DFT results

Within N12, monoclinic Al2 As6 Ga2 In3 Sb1 (Cm) is found to have an energy of mixing from In3Ga4SbAs6 and In3Al4SbAs6 in the Cm structure of -1.046 meV/atom.